| formula | case | functional | remark | quadrupole coupling C_Q of ¹⁷O [MHz] |
|---|---|---|---|---|
| amorphous phase of InGaZnO4 (270 K/ps quench) | O atom (bonded to 1 In and 3 Zn at 1.97 to 2.15 Å) (the lower in coupling of 2 such), melt-quench model no. 1, without defects | LAK on r2SCAN geometries | such values missed their lab check; a learned potential made the glass | -1.30 |